DFT results

According to PBE, Ga5AsSb4 (I-4m2, tetragonal) (biaxial ε∥ = -1%, (110) plane) has an energy relative to the unstrained cell of 1.600 meV/atom and a mean in-plane stress, positive in tension of -0.846 GPa.

According to MACE-MPA-0 (machine-learned potential), SrTl (Pm-3m, cubic) (biaxial ε∥ = +2.4%, (001) plane) has an energy relative to the unstrained cell of 6.178 meV/atom and a mean in-plane stress, positive in tension of 1.169 GPa.

According to PET-OMat-S+D3(BJ) (machine-learned potential), TiGeO4 (Cmmm, orthorhombic) (biaxial ε∥ = -0.8%, (001) plane) has an energy relative to the unstrained cell of 1.449 meV/atom and a mean in-plane stress, positive in tension of -2.946 GPa.

At the PBE+D3(BJ) level, Hf3S4Se2 (P-3m1, trigonal) (biaxial ε∥ = +0.5%, (0001) plane) shows an energy relative to the unstrained cell of 0.471 meV/atom and a mean in-plane stress, positive in tension of 0.769 GPa.

According to PBEsol, MgZn2O3 (P3m1, trigonal) (biaxial ε∥ = -1.5%, (10-10) plane) has an energy relative to the unstrained cell of 3.132 meV/atom and a mean in-plane stress, positive in tension of -2.618 GPa.

At the PBEsol level, TiGeC2 (P63mc, hexagonal) (biaxial ε∥ = +0.8%, (0001) plane) shows an energy relative to the unstrained cell of 1.909 meV/atom and a mean in-plane stress, positive in tension of 2.929 GPa.

According to SevenNet-0 (machine-learned potential), Ti5NbN6 (P-3m1, trigonal) (+2.25% uniaxial deformation along [1-100]) has an energy relative to the unstrained cell of 3.795 meV/atom and a uniaxial stress, positive in tension of 5.562 GPa.

According to MACE-MPA-0 (machine-learned potential), MnFeNi6 (P4/mmm, tetragonal) (+3.6% uniaxial deformation along [001]) has an energy relative to the unstrained cell of 8.670 meV/atom and a uniaxial stress, positive in tension of 7.157 GPa.

According to AM05, ideal beta-cristobalite GeO2 (Fd-3m, cubic) (biaxial ε∥ = -1%, (110) plane) has an energy relative to the unstrained cell of 2.044 meV/atom and a mean in-plane stress, positive in tension of -1.542 GPa.

According to MEAM (force field), MnFeCoNi (P2/m, monoclinic) (biaxial ε∥ = -0.75%, (001) plane) has an energy relative to the unstrained cell of 1.367 meV/atom and a mean in-plane stress, positive in tension of -2.596 GPa.

According to CHGNet 0.3.0 (machine-learned potential), spinel LiV2O4 (biaxial ε∥ = -1.5%, (001) plane) has an energy relative to the unstrained cell of 0.347 meV/atom and a mean in-plane stress, positive in tension of -0.526 GPa.

According to PBEsol, InAlAsSb (P3m1, trigonal) (+0.5% uniaxial deformation along [11-20]) has an energy relative to the unstrained cell of 0.154 meV/atom and a uniaxial stress, positive in tension of 0.341 GPa.

According to PBE+D3(BJ), Bi5SbTe6 (P3m1) (+1.5% biaxial strain in the (0001) plane) has an energy relative to the unstrained cell of 2.814 meV/atom and a mean in-plane stress, positive in tension of 0.913 GPa.

According to PET-MAD-S 1.6 (machine-learned potential), BaSrHfTiO6 (Pmm2, orthorhombic) (-4.5% (001) biaxial strain, out-of-plane dimension fixed) has an energy relative to the unstrained cell of 78.57 meV/atom and a mean in-plane stress, positive in tension of -23.47 GPa.

According to EAM (force field), TaW (Cmmm, orthorhombic) (biaxial ε∥ = -1.2%, (100) plane) has an energy relative to the unstrained cell of 5.409 meV/atom and a mean in-plane stress, positive in tension of -4.298 GPa.

At the CHGNet 0.3.0 (machine-learned potential) level, karrooite (MgTi2O5) (Cmcm) (+2.25% shear strain between [010] and [001]) shows an energy relative to the unstrained cell of 1.001 meV/atom and a shear stress of 1.237 GPa.